Calculated properties

Crystal & Space group & Theory & Result \\
\hline
CuAu$_{2}$AsSe$_{4}$ & #121 & GGA-PBEsol & elastic constant C33 85.55 GPa; elastic constant C44 20.88 GPa; highest zone-centre vibration of the computed cell 204.4 cm⁻¹; Poisson's ratio (Hill average) 0.417; longitudinal speed of sound in a polycrystal 3.403 km/s; transverse speed of sound in a polycrystal 1.286 km/s \\
Hf$_{3}$TaAl$_{2}$C$_{2}$ & #156 & GGA-PBEsol & elastic constant C33 273.7 GPa; elastic constant C44 124.2 GPa; Poisson's ratio (Hill average) 0.205; longitudinal speed of sound in a polycrystal 5.457 km/s; transverse speed of sound in a polycrystal 3.326 km/s; elastic Debye temperature 437.4 K \\
Y4ZnGa3 & P4/mmm & GGA-PBEsol & elastic constant C33 104.3 GPa; elastic constant C44 60.42 GPa; Poisson's ratio (Hill average) 0.262; longitudinal speed of sound in a polycrystal 4.588 km/s; transverse speed of sound in a polycrystal 2.604 km/s; elastic Debye temperature 308.4 K \\
Cr$_{4}$C$_{5}$ & #87 & GGA-PBEsol & elastic constant C33 630.6 GPa; elastic constant C44 119.5 GPa; Poisson's ratio (Hill average) 0.362 \\
Mg$_{4}$Sb$_{2}$O & #139 & GGA-PBEsol & elastic constant C33 117.9 GPa; elastic constant C44 24.73 GPa; Poisson's ratio (Hill average) 0.290; longitudinal speed of sound in a polycrystal 4.989 km/s; transverse speed of sound in a polycrystal 2.714 km/s; elastic Debye temperature 337.1 K \\
BaAg$_{2}$SiS$_{4}$ & #121 & GGA-PBEsol & elastic constant C33 55.52 GPa; elastic constant C44 19.53 GPa; highest zone-centre vibration of the computed cell 506.6 cm⁻¹; Poisson's ratio (Hill average) 0.371 \\
SrIrRhSe$_{6}$ & #149 & GGA-PBEsol & elastic constant C33 83.01 GPa; elastic constant C44 21.45 GPa; Poisson's ratio (Hill average) 0.371; longitudinal speed of sound in a polycrystal 3.889 km/s; transverse speed of sound in a polycrystal 1.764 km/s; elastic Debye temperature 208.2 K \\
Ba2ZrS2Se2 & I4/mmm & GGA-PBEsol & elastic constant C33 104.2 GPa; elastic constant C44 18.02 GPa; Poisson's ratio (Hill average) 0.287; longitudinal speed of sound in a polycrystal 4.400 km/s; transverse speed of sound in a polycrystal 2.403 km/s; elastic Debye temperature 262.1 K \\
MgZrCu & P4/nmm & GGA-PBEsol & elastic constant C33 104.4 GPa; elastic constant C44 54.80 GPa; Drude plasma energy (mean over directions) 4.543 eV; Drude plasma energy (in the basal plane) 4.732 eV; Drude plasma energy (along c) 4.137 eV; resistivity times mean free path, ρλ (mean over directions) 14.13 10⁻¹⁶ Ω m² \\
HfSnSe$_{3}$Te & #156 & rVV10 & elastic constant C33 37.50 GPa; elastic constant C44 8.72 GPa; Poisson's ratio (Hill average) 0.276 \\
IrRh5Ni3 & P31m & GGA-PBEsol & elastic constant C33 497.6 GPa; elastic constant C44 133.1 GPa; largest spin moment on one atom 0.387 μB; Poisson's ratio (Hill average) 0.274; longitudinal speed of sound in a polycrystal 6.081 km/s; transverse speed of sound in a polycrystal 3.395 km/s \\
Pb$_{6}$SSe$_{4}$Te & #156 & GGA-PBEsol & elastic constant C33 75.31 GPa; elastic constant C44 47.65 GPa; Poisson's ratio (Hill average) 0.262; longitudinal speed of sound in a polycrystal 3.343 km/s; transverse speed of sound in a polycrystal 1.898 km/s; elastic Debye temperature 205.2 K \\